We ran LAK with a full core hole on r²SCAN geometries on an O atom (of a hydroxyl; neighbours Ga at 1.89 Å (which has 4 O), Zn at 2.02 Å (4 O); H at 0.973 Å; 0.97 Å from the defect) at interstitial H (charge +1; as a hydroxyl; nearest metals Ga at 2.4 Å, Zn at 2.5 Å, Ga at 2.7 Å, Ga at 3.4 Å and Zn at 3.5 Å) in a-InGaZnO$_4$ (low density, 5.24 g/cc) (broadening = 1 eV, energy calibrated to expt. ZnO peak) (remark: not checked against measurements; a learned potential made the glass) and found that its O K-edge XANES peak height (absolute cross section, peak 1 of 3) is 1.24 Mb, its O K-edge XAS intensity at the top of peak 2 of 3 (as a cross section) is 1.20 Mb and its σ$_{abs}$ at the 3rd of 3 O K-edge peaks is 0.43 Mb.